DFT results

compound  space group  case  theory  remark  result
gas-phase reaction e + GeFI → GeF + I⁺ + 2e  -  -  ωB97M-V//ωB97X-D3(BJ)  not checked against measurements  0 K thermochemical limit for the reaction 13.09 eV
one Mo atom on free-standing monolayer 1H-MoS2 with one Mo vacancy  -  -  r²SCAN+rVV10  not checked against measurements; the atom falls into the opening, which then holds it; a hop in from further out wasn't calculated; leaving the opening costs more  through-sheet diffusion barrier from where the atom lands 0.00 eV
vacant O site near the boundary between non-crystalline Al2O3 and non-crystalline InGaZnO4  -  mixed In/Zn coordination (2 In, 2 Zn), 6.4 Å inside a-InGaZnO4 from interface 1  DFT-HSE06  one site in one model; a metastable level; the glass itself may hold the carrier; this method missed its lab check; includes rebonding  E − E_V of amorphous InGaZnO4 for the vertical +1 → 0 transition 3.01 eV; reorganization energy in the final charge state, q = +1 → 0 0.59 eV; E − E_V of amorphous InGaZnO4 for the vertical 0 → +1 transition 1.16 eV; reorganization energy in the final charge state, q = 0 → +1 1.25 eV; mass-weighted distortion ΔQ (+1/0) 8.1 amu^½ Å
clean (10-10) surface of AlN  -  C atom (bonded to 3 H and C) of intact adsorbed acetic acid, areal coverage of 1.08 per square nanometer  PBEsol ΔSCF on r²SCAN+rVV10 geometries  not checked against measurements; at best metastable, as a reacted form is lower  C 1s binding energy shift relative to C bonded to 3 H and C in gas-phase AcOH -2.67 eV
otherwise hydrogen-saturated 2×1 silicon (001) surface  -  band of the symmetric Ge-H stretch of GeH3 bonded to Ge (one mode per cell) at the reacting site after the step GeH4(g) → GeH3* + H* (at the two atoms of one dimer (bare Ge and bare Ge)), cell area 2.4 nm²  rev-vdW-DF2  not checked against measurements; the product may have lower forms  infrared intensity I_⊥ (per cell, field perpendicular to the surface plane) 29 km/mol
Mo  No. 229  Sn substituting for Mo at the unstable stacking fault for 1/2[1-11] slip on (110)  RPBE on r²SCAN geometries  not checked against measurements  ΔE_seg (site adjacent to the fault plane, nearest position, negative = segregation favored) -0.673 eV
InGaZnO4 in a low-density amorphous state at 4.75 g/cm³  -  O atom (of a hydroxyl; neighbours Zn at 2.11 Å (which has 4 O), In at 2.24 Å (5 O), Zn at 2.25 Å (4 O); H at 0.975 Å; 0.98 Å from the defect) at interstitial H (charge +1; as a hydroxyl; nearest metals Zn at 2.4 Å, Zn at 2.4 Å, Ga at 2.7 Å, In at 2.9 Å and Zn at 3.4 Å), spectrum broadened by 1 eV, photon energies calibrated using the experimental ZnO peak  LAK with a full core hole on r²SCAN geometries  not checked against measurements; a learned potential made the glass  σ_peak (O K-edge absorption, 1st of 3 peaks) 1.29 Mb; cross section at the 2nd of 3 maxima in the O K-edge NEXAFS 0.94 Mb; O K-edge XAS peak height (absolute cross section, 3rd of 3 peaks) 0.66 Mb
amorphous HfO2 with 6.7 OH per nm²  -  tetrakis(tert-butoxo)hafnium adsorbed on a full inhibitor layer of acetic acid (bound by AcOH + OH* → C2H3O2* + H2O; 6.7 per nm²), 1.19 nm² cell  transition-state theory on ωB97M-V//r²SCAN+rVV10  not checked against measurements; crowded by its periodic images; one patch of a glass that a learned potential made; with estimated vibrations  Arrhenius activation energy of molecular desorption at 250 °C 1.46 eV; log10(k_des/s⁻¹) for molecular desorption at 150 °C 7.8; log10(k_des/s⁻¹) for molecular desorption at 250 °C 11.1
gas-phase dissociation SnCl3(NHMe)⁺ → SnCl3 + NHMe⁺ (rearranged)  -  -  ωB97M-V//ωB97X-D3(BJ)  not checked against measurements; the ion is at best metastable  E_diss at 0 K -0.17 eV
Co(CO)3(NO) on a free-standing MoS2 monolayer  -  undissociated, 0.72 molecules/nm²  r²SCAN+rVV10  -  adsorbate charge state from Bader charge analysis (net charge, electron gain negative) -0.02 e; E_vac(after adsorption) − E_vac(before adsorption) -0.01 eV
Ru_i in amorphous TiN  -  relaxed from the largest voids, site-averaged  DFT-r2SCAN  a learned potential made the glass  Bader charge of Ru at its equilibrium site -0.14 e; volume of the Bader basin of Ru at its resting site 16.3 Å3; magnetic moment on Ru at its relaxed site 0.0 μ_B; nearest-neighbor distance of Ru in the relaxed structure 2.03 Å
gaseous [RhCl(cod)]2  -  cod: 1,5-cyclooctadiene  PBE0-D3(BJ)  -  Rh-Cl bond length (central atom to ligand) 2.390 Å; shortest Rh-C bond in the coordination sphere of the central atom 2.088 Å; longest Rh–C coordination distance at the Rh center 2.105 Å; IAO atomic charge at the Rh centre 0.52 e; Bader charge of the central Rh atom 0.53 e; central atom–central atom distance 2.943 Å
an isolated pair of neutral Cs and Ir atoms  -  lowest electronic state found, relative to the separate atoms  scalar-relativistic r²SCAN  not checked against measurements  V(r = 0.9 Å) 533.0 eV; V(r = 1 Å) 335.2 eV; V(r = 1.1 Å) 211.3 eV
one Pt atom on free-standing graphene with a 21.8° tilt boundary of pentagons and heptagons  -  -  r²SCAN+rVV10  this method missed its lab check  E_b at the lowest-energy site, relative to the free atom (positive = bound) 2.22 eV; ΔE_TS for atom permeation, referenced to the gas-phase atom 2.77 eV; energy at the most stable site relative to bulk Pt 3.89 eV; transition-state energy for passing through the sheet, relative to bulk Pt 8.88 eV; lowest-energy-site energy with respect to an adatom on the pristine monolayer -0.47 eV; energy of the penetration transition state referenced to the adatom on the pristine sheet 4.52 eV
Na2Au  No. 140  DFT-r2SCAN optimised crystal structure  DFT-PBEsol  -  product of bulk resistivity and electron mean free path for current along a, with constant mean free path 24.2 ×10⁻¹⁶ Ω m²; ρλ along the c axis at constant λ 9.03 ×10⁻¹⁶ Ω m²; resistivity scaling figure of merit ρλ (constant-λ approximation, from orientation-averaged σ) 15.5 ×10⁻¹⁶ Ω m²
CH2CO* → CH2* + CO* on Co(0001)  -  -  harmonic transition-state theory on rev-vdW-DF2  this method missed its lab check on barriers  log₁₀(k_−1/s⁻¹), reverse step, per site with θ = 1 for each reacting adsorbate, T = 300 °C 5.9; log₁₀ of the surface reaction probability per collision from the gas phase at 300 °C 0.0